## MoCr2 in Fd-3m, (211) surface, no spin
r2SCAN+rVV10 results
work function: 4.44 eV

## Mg2In2Se4S in P-3m1, No. 164
r²SCAN results
D_calc: 4.53 g/cc
E_hull (compound itself excluded from the hull): 40 meV/atom
energy of cohesion: 3.42 eV atom⁻¹

## chalcopyrite ZnSiP2 in I-42d
AMSET (on r2SCAN's bands) results
μe in the photodiode: 544.1 cm²/Vs
hole drift mobility in the photodiode: 355.7 cm²/Vs

## D011 nickel trialuminide
r²SCAN results
λ⟨ω²⟩ (r2SCAN, with any SOC correction): 255 meV²
r2SCAN logarithmically averaged phonon energy ħω_log, with the spin-orbit coupling correction if any: 23.8 meV

## CdNiP2O7 in C2, No. 5
r2SCAN+U results
incompressibility: 134 GPa

## Sm3Ir3Zn in Cmcm, No. 63
anisotropic Eliashberg theory in r2SCAN results
Tc within anisotropic Migdal-Eliashberg theory at the r2SCAN level: 2.9 K

## Cu2CdSiSe4 in Pmn21, (120) surface
r²SCAN results
surface energy: 0.23 J m⁻²

## defect chalcopyrite HgAl2Te4, temperature: 300, mass of: Hg, mass: 112.4
Boltzmann equation in r2SCAN+rVV10, with Hg's mass set to 112.4 results
share of κ_lat due to interband phonon tunnelling at 300 K (r2SCAN, Boltzmann equation, mass substitution on one element): 2.00 %
four-phonon scattering fraction for heat-carrying modes at 300 K from the Boltzmann transport equation with r2SCAN and an altered atomic mass for one element: 14.0 %
Λ50 at 300 K (phonon BTE, r2SCAN, mass of one element changed): 77.5 nm
r2SCAN phonon thermal conductivity in the a direction at 300 K from Boltzmann transport theory with one element's mass artificially altered: 2.46 W/(m·K)
b-axis lattice thermal conductivity at 300 K (BTE, r2SCAN) with the atomic mass of one element changed: 2.46 W/(m·K)
κph ∥ c (300 K, phonon BTE, DFT-r2SCAN, modified mass for one element): 2.45 W/(m·K)

## TlCuThSe3 in Cmcm, No. 63
HSE06 results
calculated electronic band gap: 2.42 eV

## La2Si3O9 in P-1, No. 2
HSE06 results
calculated electronic band gap: 6.25 eV

## ordered GaSe0.5S0.5 in P3m1, No. 156
r2SCAN with independent particles and HSE06's gap, at 589 nm results
birefringence Δn at 589 nm for a photon energy below the direct gap: 0.005
refractive index at 589 nm (for photon energies below the direct gap): 2.99

## scheelite-type rubidium perrhenate, (111) face
r2SCAN+rVV10 results
surface energy: 0.32 J m⁻²

## Ni34Re3O40 in I4/mmm, element: Re
PBEsol+U+V (U and V by linear response) results
fundamental gap from Hubbard-corrected PBEsol (PBEsol+U+V): 2.09 eV

## spinel sodium wolframate
r2SCAN+U results
D_calc: 5.19 g/cc
E_hull (compound itself excluded from the hull): -71 meV/atom

## Cd5TeS4 in I-4m2
phonons at Γ and the response to a field (r2SCAN) results
static dielectric constant εs (AMSET input): 9.8
effective phonon energy for polar optical scattering: 32 meV

## MgNiF6 in R-3, No. 148
r2SCAN+U+rVV10 results
calculated smallest valence-to-conduction band separation at the same k-point: 2.49 eV

## TaMo4 in I4/m, (132) surface
r²SCAN results
surface energy: 3.20 J m⁻²

## CaMg2As2 in P-3m1, No. 164
DD-RSH-CAM with spin-orbit coupling results
calculated electronic band gap: 2.03 eV

## Pr3SnN in Pm-3m, No. 221
r²SCAN results
width of the photon-energy interval showing hyperbolic behaviour: 0.00 eV
CIE 1976 a,b chroma: 4
CIELAB L*: 72
a*: 4
b* (yellowness/blueness): -1
smallest eigenvalue of the plasma frequency tensor: 4.15 eV

## MgRuO4 in P2/c, No. 13
HSE06 results
calculated smallest valence-to-conduction band separation at the same k-point: 1.46 eV
calculated band gap with SOC: 1.37 eV

## VIr3 in Pm-3m, No. 221, (110) face
r²SCAN results
work function: 4.61 eV

## MgBi2 in C2/m, No. 12
r2SCAN+rVV10, from the Fermi surface results
average unscreened plasma frequency: 5.69 eV

## HfNb3C4 in Pm-3m, No. 221, (100) face
r²SCAN results
surface energy: 1.59 J m⁻²

## Cd4Te2SeS in I-4, No. 82
r2SCAN+rVV10 results
shear modulus μ: 14 GPa
tensile modulus: 40 GPa